Computed values

1. Dy₂Mn₃Si₅ (P4/mnc): DFT (r2SCAN) (remark: 4f moments left out; the magnetic order is undecided) site magnetic moment (max.) 2.45 μ_B, saturation magnetization 0.13 T, magnitude of the spin polarisation P at the Fermi energy 12 %, magnetic energy difference ΔE = E_other − EFM (lowest-energy other order) -60 meV per magnetic atom